Computed values

Q: What does EAM (force field) give for PtAl3Cu2Ti4 in Amm2?
A: The shear modulus (Hill average) is 30.63 GPa, the Young's modulus (Hill average) is 82.16 GPa, the highest zone-centre vibration of the computed cell is 295.3 cm⁻¹, the energy of mixing from Ti2CuAl2 and Ti2CuPt2 in the I4mm structure is 24.05 meV/atom, the Poisson's ratio (Hill average) is 0.341 and the longitudinal speed of sound in a polycrystal is 4.524 km/s.